| Compound | Space group | Case | Functional | Result |
|---|---|---|---|---|
| YMgAuO3 | R-3m | - | r2SCAN | density 6.70 g/cm3; energy relative to the most stable decomposition products 83 meV/atom; cohesion energy 5.54 eV atom⁻¹ |
| triclinic Cu₃NiO₅ | P1̄ | - | r2SCAN+U | density 5.74 g/cm3; energy relative to the most stable decomposition products 71 meV/atom; DOS at the Fermi level 0.31 per eV per atom |
| triclinic MoNSc₂ | P1̄ | - | r2SCAN | density 5.42 g/cm3; energy relative to the most stable decomposition products 39 meV/atom; cohesion energy 5.68 eV atom⁻¹; DOS at the Fermi level 0.45 per eV per atom |
| InMo3S3 | P63/m | - | r2SCAN+rVV10 | density 5.92 g/cm3; energy relative to the most stable decomposition products 41 meV/atom; cohesion energy 4.85 eV atom⁻¹ |
| tetragonal In₃N | P4̄m2 | - | r2SCAN | density 7.06 g/cm3; energy relative to the most stable decomposition products 119 meV/atom; cohesion energy 2.93 eV atom⁻¹; DOS at the Fermi level 0.29 per eV per atom |
| rocksalt scandium bismuthide | - | - | r2SCAN+rVV10 | density 7.88 g/cm3; cohesion energy 4.24 eV atom⁻¹; DOS at the Fermi level 0.155 per eV per atom |
| orthorhombic F₈TaY | I2₁2₁2₁ | - | r2SCAN+rVV10 | density 5.60 g/cm3; energy relative to the most stable decomposition products 23 meV/atom; cohesion energy 5.86 eV atom⁻¹ |
| LiCoBr2F | Amm2 | - | r2SCAN+U | density 4.10 g/cm3; energy relative to the most stable decomposition products 255 meV/atom |
| monoclinic Cs₂H₈Mg₃ | C2/m | - | r2SCAN | density 2.64 g/cm3; energy relative to the most stable decomposition products 34 meV/atom; cohesion energy 2.22 eV atom⁻¹ |
| trigonal Al₂C₃OTi₂ | P3̄m1 | - | r2SCAN | density 3.88 g/cm3; energy relative to the most stable decomposition products 164 meV/atom; cohesion energy 6.36 eV atom⁻¹; DOS at the Fermi level 0.13 per eV per atom |
| Al3O4 | P63/mmc | - | r2SCAN | density 3.27 g/cm3; energy relative to the most stable decomposition products 144 meV/atom; cohesion energy 6.17 eV atom⁻¹ |
| trigonal ordered FrNdMg₀.₅Cd₀.₅Po₃ | P3m1 | - | r2SCAN+rVV10 | density 6.99 g/cm3; energy relative to the most stable decomposition products 65 meV/atom |
| orthorhombic GePt₂Ti | Cmcm | - | r2SCAN | density 13.78 g/cm3; energy relative to the most stable decomposition products 153 meV/atom; cohesion energy 5.70 eV atom⁻¹; DOS at the Fermi level 0.28 per eV per atom |
| trigonal BaMn₂N₂ | P3 | - | r2SCAN | density 5.28 g/cm3; energy relative to the most stable decomposition products 37 meV/atom; cohesion energy 4.26 eV atom⁻¹ |
| Ir4Si3 | R-3m | - | r2SCAN | density 14.21 g/cm3; energy relative to the most stable decomposition products 36 meV/atom; cohesion energy 6.73 eV atom⁻¹; DOS at the Fermi level 0.21 per eV per atom |
| monoclinic O₈Sb₂Te | P2₁/c | treated as non-magnetic | r2SCAN | density 6.56 g/cm3; cohesion energy 3.97 eV atom⁻¹ |